Computed values

At the transition-state theory on rev-vdW-DF2//r²SCAN+rVV10 level, the reaction F* + HfCl4 → Cl* + HfFCl3 on a-HfO2 (F coverage: 6.7 nm⁻²) (1.19 nm² cell, gas at 10 Pa) (remark: this method missed its lab check on sticking probabilities; one patch of a glass that a learned potential made; the saddle may be that of another motion; the slab has a lower form) shows a log10 of the back-reaction rate constant in s⁻¹ at 250 °C of 8.1.